Simulation summary

With HSE06, we obtain for Na2PtF6 (sodium hexafluoroplatinate) (Fm-3m) a theoretical minimum vertical band gap of 4.850 eV.